Simulation summary

| crystal | space group | method | result |
|---|---|---|---|
| BiPaO4 | I41/amd | r2SCAN meta-GGA | bulk modulus 196 GPa |
| Ni10Ir5OsTe32 | C2 | r2SCAN meta-GGA | shear modulus 20 GPa; Young's modulus 52 GPa |